rhombohedral LiSc2Te4 (R-3m, No. 166) / DFT-r2SCAN / formation energy -1.23 eV per atom
monoclinic Cs2SiTe3 (C2/m, No. 12) / DFT-r2SCAN / formation energy -0.86 eV per atom
rhombohedral Ru4IrSi5 (R-3m, No. 166) / DFT-r2SCAN / formation energy -0.57 eV per atom
monoclinic Rb2CdSnS4 (C2/c, No. 15) / DFT-r2SCAN / formation energy -1.04 eV per atom
orthorhombic LiIr3O6 (Pnnm, No. 58) / DFT-r2SCAN / formation energy -0.99 eV per atom
Ta2RuAu (P4/nmm) / DFT-r2SCAN / formation energy -0.24 eV per atom
orthorhombic ordered In0.5Al0.5Cl2 (Pnna, No. 52) / DFT-HSE06 / formation energy -1.48 eV per atom
monoclinic ordered Rb1.5Li0.5O (C2/m, No. 12) / DFT-r2SCAN / formation energy -1.25 eV per atom
monoclinic Zn19Zr19NbN40 (Cm, No. 8) / DFT-r2SCAN / formation energy -1.08 eV per atom
NiTh5O8 (P-3m1) / DFT-r2SCAN / formation energy -3.54 eV per atom
trigonal Sc2TiFe5Co (P-3m1, No. 164) / DFT-r2SCAN / formation energy -0.23 eV per atom
monoclinic Er6MnAl5O18 (P21, No. 4) / r2SCAN0 / formation energy -3.65 eV per atom
Ti6NiPd (P4mm) / DFT-r2SCAN / formation energy -0.24 eV per atom
tetragonal BaZr4NbRu2Bi (P4/nmm, No. 129) / DFT-r2SCAN / formation energy -0.48 eV per atom
rhombohedral K2Mg3Cl8 (R-3m, No. 166) / r2SCAN+rVV10 / formation energy -2.25 eV per atom
tetragonal Pt2ZnGa (P4/mmm, No. 123) / DFT-r2SCAN / formation energy -0.61 eV per atom